Simulation summary

We ran r²SCAN on perovskite rubidium calcium hydride (biaxially strained by +2.4% in the (001) plane, cell otherwise fixed) and found that its energy relative to the unstrained cell is 3.708 meV/atom and its mean in-plane stress, positive in tension is 1.418 GPa.

We ran r²SCAN on tetragonal SnGe2SiSe8 in P-4, tetragonal ((100) in-plane biaxial strain of -1%) and found that its energy relative to the unstrained cell is 1.019 meV/atom and its mean in-plane stress, positive in tension is -0.516 GPa.

We ran PET-OMat-S (machine-learned potential) on Fe2Co2Pd4As3P in Fmm2 (+1.2% shear strain between [010] and [001]) and found that its energy relative to the unstrained cell is 0.067 meV/atom and its shear stress is 0.216 GPa.

When Ba3Sn5 in Cmcm (+3% biaxial strain in the (001) plane) is calculated with PBEsol+D3, the energy relative to the unstrained cell is 13.07 meV/atom and the mean in-plane stress, positive in tension is 1.972 GPa.